Calculated properties

crystal & symmetry & system & method & result \\
\hline
orthorhombic AgNO2 (silver nitrite) & Imm2 & ultrathin sheet, layer count 3 & DFT-LDA & computed E_gap 0.74 eV \\
δ′-niobium nitride & P6_3/mmc & (10-10) facet, 5.2 Å slab & DFT (PBE) & electronic density of states near the Fermi level (within about 0.2 eV) 0.792 states/eV per atom \\